First-principles data

AgGaLaSc, thin film exposing the (110) face, t ≈ 13 Å, outermost Ga atoms replaced with Sn by hybrid DFT (HSE06) -> WF 3.2 eV
Sc6BiSe3 [P21/m], (010) surface, 7.7 Å film by BEEF-vdW -> average DOS within approximately ±0.2 eV of the Fermi level 1.174 states/eV per atom
MgCr5Se8 [F-43m] by SevenNet-0 (machine-learned potential) -> bulk modulus B_0 65 GPa
rhombohedral CuGePSe [#160], (11-20)-oriented surface, thickness t = 5.8 Å by r2SCAN+SOC (remark: doubtful: it includes the strain energy of another functional's geometry) -> surface energy σ 0.6 J/m2
Co2P2Zr, thin film exposing the (100) face, about 7 Å thick, orientation given in the ordered crystal's axes, with copper in place of the outermost cobalt by DFT (r2SCAN) -> WF 4.6 eV
cubic Co2Mn [#227] by DFT (PBEsol) -> average DOS within approximately ±0.4 eV of the Fermi level 1.100 states/eV per atom, spin polarisation of the electronic states near the Fermi level -38.50 %, largest single-site spin moment (m_max) 3.386 Bohr magnetons
monoclinic AsB3NP [#8] by optB88-vdW -> average DOS within approximately ±0.2 eV of the Fermi level 0.080 states/eV per atom
Zr3TiS8, As substituting for S (next to 1 Ti and 2 Zr) in a sheet, 1 in 24 by DFT (r2SCAN) -> WF 6.5 eV
monoclinic Hf6N5 [#12] by DFT (PBEsol) -> V/N 12 Å³ per atom
rhombohedral AgCoCu2 [#160], (11-20)-oriented surface, thickness t = 7.8 Å by DFT (PBEsol) -> surface energy σ 1.5 J/m2
WMoSe3Te [Pmm2], P substituting for Se (site 2 of 3), 1 in 12 by r2SCAN+D3(BJ) -> a-axis lattice constant 3.367 Å, lattice parameter b 13.13 Å, lattice parameter c 5.823 Å, mean dopant-site bond length (CN = 3) 2.408 Å, relative variation of the volume per atom -1.509 %
orthorhombic C4NZr5 [#71], (010)-oriented surface, thickness t = 9.3 Å by SG4 (remark: doubtful: it includes the strain energy of another functional's geometry) -> surface energy σ 1.8 J/m2
LaRhGa [P63/mmc] by hybrid DFT (HSE06) -> computed bandgap energy 0.0 eV
trigonal Mg2Pd2Sc [#164], magnesium-site silver, 1 in every 12 substituted by DFT-LDA -> average DOS within approximately ±0.4 eV of the Fermi level 0.530 states/eV per atom
rhombohedral Ni7V6 [#166], neutral vanadium monovacancy (14-fold site), 52-atom supercell by DFT (r2SCAN) (remark: doubtful) -> average DOS within approximately ±0.4 eV of the Fermi level 1.011 states/eV per atom, spin polarisation of the electronic states near the Fermi level 8.59 %, total spin magnetic moment of the cell 15.62 Bohr magnetons, largest single-site spin moment (m_max) 2.002 Bohr magnetons
rhombohedral C2Sc3 [#167], scandium-site titanium, 1 in every 18 substituted by DFT (r2SCAN) -> average DOS within approximately ±0.4 eV of the Fermi level 0.633 states/eV per atom
tetragonal Si3V5, (101)-oriented surface, thickness t = 4.2 Å by DFT (PBEsol) -> WF 4.4 eV
orthorhombic Ga3GeSr2Zn4 [#21], neutral gallium-on-zinc antisite defect (site 1 of 3), 30-atom supercell by DFT (PBEsol) -> average DOS within approximately ±0.4 eV of the Fermi level 0.324 states/eV per atom
cubic TiW2 [#227] by DFT (PBEsol) -> average DOS within approximately ±0.4 eV of the Fermi level 0.524 states/eV per atom
trigonal F6MoSr [#149], neutral lithium interstitial, 24-atom supercell by DFT (PBEsol) -> total spin magnetic moment of the cell 7 Bohr magnetons, largest single-site spin moment (m_max) 1.431 Bohr magnetons
Au7GaSn2Sb2 [I4/mmm], neutral Au vacancy (10-fold site), 24-atom cell by BEEF-vdW -> average DOS within approximately ±0.4 eV of the Fermi level 0.436 states/eV per atom
Sn2Ge3Se4Te [Cm], neutral Se-on-Sn antisite (next to 4 Se and 2 Te), 30-atom cell by DFT (PBEsol) -> average outward movement of the atoms coordinating the defect site 0.020 Å, maximum host-atom displacement Δr_max 0.249 Å
delafossite AgGaO2 [#166], silver-site lithium, 1 in every 7 substituted by hybrid DFT (HSE06) -> computed largest E_g near the Fermi energy 2.347 eV, computed energy gap between occupied and unoccupied states 2.347 eV; vs lab value: undoped AgGaO2 (α, R-3m): band gap = 2.4 eV
tetragonal IrSrTi [#129], (100)-oriented surface, thickness t = 4.3 Å by DFT (r2SCAN) -> average DOS within approximately ±0.2 eV of the Fermi level 0.909 states/eV per atom